Crystal	Space group	Method	Spin splitting of the valence band [meV]	SOC-induced conduction-band spin splitting [meV]
MgGa2SiN4	I-42m	r2SCAN+SOC	0.00	0.00